r2SCAN on r2SCAN+rVV10 geometries predicts that a C atom (in C6H18HfN3; bonded to 3 H and N; one of 6 alike) of the adsorbed product of the step Hf(NMe2)4 → Hf(NMe2)3* + NMe2* on pristine TiN(100) (θ = 0.86 nm⁻²) (remark: the program warned about the relaxation's electronic state; the product may have lower forms) has a ground-state Bader charge of C of 0.32 e and a CLS_max − CLS_min for C 1s over like atoms (initial state) of 0.65 eV. r2SCAN on r2SCAN+rVV10 geometries predicts that a C atom (in a molecule with no bond to the surface; bonded to 3 H and C; one of 8 alike) of intact adsorbed Hf(NEt2)4 on α-cristobalite SiO2(101) with 4.9 single silanols per nm² (coverage 0.61 per nm²) (remark: at best metastable, as a reacted form is lower) has a ground-state Bader charge of C of -0.02 e, a Bader charge of C with the core hole (hole charge included) of -1.09 e, a Bader electrons gained by the adsorbate upon core-hole creation (overestimates the charge transfer) of 0.06 and a CLS_max − CLS_min for C 1s over like atoms (initial state) of 0.39 eV. r2SCAN on r2SCAN+rVV10 geometries gives a C atom (in CO; bonded to O, and to 3 Mo of the surface) of the adsorbed product of the step Ru(dmbd)(CO)3 → Ru(dmbd)(CO)2* + CO* (dmbd = 2,3-dimethylbutadiene) on bare (110)-oriented molybdenum surface (θ = 0.89 nm⁻²) (remark: the product may have lower forms) a ground-state Bader charge of C of 0.01 e, a Bader charge of C with the core hole (hole charge included) of -0.57 e and a Bader electrons gained by the adsorbate upon core-hole creation (overestimates the charge transfer) of 1.11. r2SCAN on r2SCAN+rVV10 geometries gives a C atom (bonded to N and 3 C; one of 2 alike) of intact adsorbed SiH2(NHtBu)2 on bare α-Al2O3(0001) (coverage 0.73 per nm²) (remark: partly dissociated, with a bond stretched by over 18%; a bond of the surface opens) a ground-state Bader charge of C of 0.40 e, a Bader charge of C with the core hole (hole charge included) of -0.71 e and a Bader electrons gained by the adsorbate upon core-hole creation (overestimates the charge transfer) of 0.10. r2SCAN on r2SCAN+rVV10 geometries gives a C atom (in C2H5O; bonded to 2 H, O and C) of reacted EtOH (split into C2H5O (on Hf) and H (on O)) on clean (001)-oriented monoclinic HfO₂ surface (θ = 0.95 nm⁻²) (remark: the surface is metastable, as it has a lower form; other products may be lower) a ground-state Bader charge of C of 0.47 e, a Bader charge of C with the core hole (hole charge included) of -0.59 e and a Bader electrons gained by the adsorbate upon core-hole creation (overestimates the charge transfer) of 0.18. r2SCAN on r2SCAN+rVV10 geometries gives a C atom (bonded to 2 H, C and Al) of intact adsorbed AlEt3 on bare Ru(0001) (coverage 0.99 per nm²) (remark: partly dissociated, with a bond stretched by over 18%) a ground-state Bader charge of C of -0.60 e, a Bader charge of C with the core hole (hole charge included) of -1.28 e and a Bader electrons gained by the adsorbate upon core-hole creation (overestimates the charge transfer) of 0.58. r2SCAN on r2SCAN+rVV10 geometries predicts that a C atom (in C8H13Pt; bonded to 3 C and Pt) of reacted Pt(MeCp)Me3 (split into C8H13Pt (on W) and CH3 (on W)) on bare (110)-oriented tungsten surface (θ = 0.88 nm⁻²) (remark: other products may be lower) has a ground-state Bader charge of C of -0.10 e, a Bader charge of C with the core hole (hole charge included) of -1.07 e and a Bader electrons gained by the adsorbate upon core-hole creation (overestimates the charge transfer) of 0.82. r2SCAN predicts that the B_Si-N_C complex in 4H-silicon carbide (4H polytype, 0 charge state, Si site with 4 C neighbors at 1.89–1.90 Å and C site with 4 Si neighbors at 1.88–1.90 Å) has a C Bader charge (mean of 3 atoms, 2.2 Å from defect centre) of -2.62 e, a Si Bader charge (mean of 3 atoms, 2.4 Å from defect centre) of 2.81 e, a Si Bader charge (mean of 2 atoms, 3.1 Å from defect centre) of 2.71 e, a C Bader charge (mean of 4 atoms, 3.2 Å from defect centre) of -2.72 e, a Si Bader charge (mean of 3 atoms, 3.8 Å from defect centre) of 2.73 e and a C Bader charge (mean of 3 atoms, 4.0 Å from defect centre) of -2.74 e. r2SCAN on r2SCAN+rVV10 geometries predicts that a C atom (bonded to 3 H and N; C-N 1.48 Å; one of 5 alike) of intact adsorbed HfCp(NMe2)3 on bare Si(100), with buckled dimers (p(2×2)) (coverage 0.85 per nm²) (remark: partly dissociated, with a bond stretched by over 18%) has a ground-state Bader charge of C of 0.32 e, a Bader charge of C with the core hole (hole charge included) of -0.79 e, a Bader electrons gained by the adsorbate upon core-hole creation (overestimates the charge transfer) of 0.17 and a CLS_max − CLS_min for C 1s over like atoms (initial state) of 0.36 eV.